Compound; Symmetry; Functional; Mean atomic volume [A^3/atom]
tetragonal YbFeRuP₂; I-4m2; r2SCAN; 14.7
trigonal Ca₃Al₂Ge₄O₁₄; P321; r2SCAN; 11.9